1. initially bare Cu(111), after adsorbing 13.7 Cl per nm², 0.66 nm² cell: r2SCAN+rVV10 (remark: a rebuilt layer, which a real surface needn't reach; from a provisional projection) pre-modification mean ICOHP of intact back bonds to Cu for lifted surface Cu coordinated by 4 added Cl -0.92 eV, average ICOHP per intact back bond to Cu on the modified surface (raised surface Cu coordinated by 4 added Cl) -0.42 eV